Calculated properties

We ran HSE06 (partly with r²SCAN force constants) + T-matrix and Boltzmann transport on a cadmium-on-aluminum substitution ($\mathrm{Cd_{Al}}$) in wurtzite AlN (space group #186) (charge -1, no free-carrier scattering, 1e20 defects/cm³) (remark: the same calculation in r2SCAN missed its lab check on dopants that give free carriers; from a small supercell, whose images affect the defect strongly) and found that its average inverse relaxation time for phonon-defect scattering at 2 THz (mass term only) is 1.6 ns⁻¹, its average inverse relaxation time for phonon-defect scattering at 3 THz (mass term only) is 14 ns⁻¹, its average inverse relaxation time for phonon-defect scattering at 4 THz (mass term only) is 120 ns⁻¹, its average inverse relaxation time for phonon-defect scattering at 6 THz (mass term only) is 150 ns⁻¹, its average inverse relaxation time for phonon-defect scattering at 8 THz (mass term only) is 60 ns⁻¹ and its average inverse relaxation time for phonon-defect scattering at 12 THz (mass term only) is 68 ns⁻¹. When an O atom (bonded to 3 In and 1 Ga; 3.40 Å from the defect) at interstitial H (charge +1; as a hydroxyl; nearest metals Ga at 2.5 Å, Ga at 2.6 Å, In at 2.7 Å, In at 2.8 Å and In at 2.9 Å) in amorphous oxide of In and Ga in the atomic ratio 2:1 is calculated with HSE06 on r²SCAN geometries (remark: such values missed their lab check; a learned potential made the glass), the C_Q (e²qQ/h) of ¹⁷O is -2.73 MHz. We ran ωB97X-D3(BJ) on gaseous InMe(nPr)⁺ (singlet, cation of: methyl(propyl)indium) and found that its Hirshfeld charge of the indium atom is 0.88 e, its q$_{Hirshfeld}$(CH₃) is 0.01 e and its Hirshfeld charge on the propyl ligand is 0.11 e. When antipolar orthorhombic (Pbca) Hf$_{0.5}$Zr$_{0.5}$O$_{2}$ doped with 6.25 cat.% Si (clamped to the polar phase's (111) plane at +2% biaxial strain, in its own lowest orientation, one quasi-random Hf15Zr15Si2O64 cell) is calculated with r²SCAN+rVV10, the effective coordination number of oxygen is 3.1 and the mean bond distance of O to its bonded neighbours is 2.098 Å. We ran r²SCAN+rVV10 on SiCl4 adsorbed on bare Al(111) (coverage 0.91 per nm², reacted: split into SiCl3 (on Al) and Cl (on Al), 1 Si-Cl bond opened) (remark: this method missed its lab check; other products may be lower) and found that its energy of reactive adsorption from the gas phase, negative for exothermic adsorption is -1.00 eV. When an inhibitor layer of 2,2,6,6-tetramethyl-3,5-heptanedione (enol) (bound by Hthd + OH* → C11H19O2* + H2O) on non-crystalline HfO$_{2}$ with 6.7 surface OH groups per square nanometer (1.19 nm² cell) is calculated with ωB97M-V//r²SCAN+rVV10 (remark: r2SCAN+rVV10 missed its lab check on layers' densities and losses; one patch of a glass that a learned potential made), the full-layer coverage, until sites run out or further molecules gain over 1.1 eV less than the first is 1.7 molecules per nm². When the P21/c monoclinic phase of HfO$_{2}$ with Al dopants at 6.25% of cation sites and charge-neutralizing O vacancies at 1.56% of sites (stress-free, one quasi-random Hf30Al2O63 cell) is calculated with r²SCAN+rVV10 (remark: not checked against measurements), the average ion-clamped dielectric constant ε$_{∞}$ is 4.47. When an adlayer of SiF on Si-terminated NbSi2(10-12) (1.53 nm² cell) is calculated with optB88-vdW//rev-vdW-DF2 (remark: not checked against measurements; the surface itself rearranges; at best metastable in rev-vdW-DF2), the average formation energy ΔE$_{form}$ per adsorbed species at 11.7 adsorbates/nm², with gaseous HF, SiH$_{4}$ and H$_{2}$ as references is -1.24 eV and the average formation energy ΔE$_{form}$ per adsorbed species at 13.0 adsorbates/nm², with gaseous HF, SiH$_{4}$ and H$_{2}$ as references is -1.13 eV. When thermal ALD of Al3Ti on Al-terminated Al3Ti(110) from Ti(CH3)2Cp2, then Al(N(CH3)2)3, then H2 (doses: 10 Pa for 2 s then 100 Pa for 10 s then 100 Pa for 10 s, with 5 s purges) is calculated with a mean-field microkinetic model on r²SCAN+rVV10//rev-vdW-DF2 (worse than guessing on published processes) (remark: this model missed its lab check; the model has no sink for the precursor's carbon, so any that stays limits growth; saturation is unsure, as dense layers rebuild the surface; no growth of Al3Ti, with solid AlN favoured; that may be false, as this functional puts deposition too far uphill; not yet steady), the net GPC (Al, 200 °C) is 0.00 atoms/nm² and the net GPC (Ti, 200 °C) is 0.00 atoms/nm². We ran B3LYP-D4/C-PCM on the aqueous cleavage of the Si-O bond of Si(OH)3-OSi(OH)3 (a cluster model of SiO2) by water (1 further explicit water, in pure water, associative path) (remark: this method missed its lab check) and found that its free-energy increase ΔG at 25 °C between the two states identified by ωB97M-V as setting the barrier is 114.0 kJ/mol. When the reaction O-H* + MoO2Br2 → O-MoO2Br* + HBr on non-crystalline TiO$_{2}$ with 4.1 surface OH groups per square nanometer (1.46 nm² cell, gas at 10 Pa) is calculated with transition-state theory on r²SCAN+rVV10 (remark: this method missed its lab check on sticking probabilities; a higher saddle may lie on the way; a lower path may exist; one patch of a glass that a learned potential made), the log10 of the net rate per site in s⁻¹ at 150 °C, ignoring competing reactions is 4.2, the log10 of the net rate per site in s⁻¹ at 250 °C, ignoring competing reactions is 4.1, the log10 of the net rate per site in s⁻¹ at 350 °C, ignoring competing reactions is 4.1 and the log10 of the net rate per site in s⁻¹ at 450 °C, ignoring competing reactions is 4.0. We ran PBE0-D3(BJ) on r²SCAN+rVV10 geometries on the reaction Si-O + H2O → Si-OH + H-O of one molecule with one Si-O bond in carbon-bridged OSG (SiCOH) with bridging CH$_{2}$:O = 1:3 (model Si$_{32}$C$_{16}$O$_{48}$H$_{32}$) (at one 1.63 Å bond picked as typical, with the attacked Si bonded to 2 O and 2 C, and the leaving O to 2 Si at an angle of 145° to the bond) (remark: the same calculation in r2SCAN+rVV10 missed its lab check on reaction energies; the glass is a bond-switching model) and found that its ΔE$_{rxn}$ (vs. free molecule + empty glass, negative = favourable) is 0.88 eV.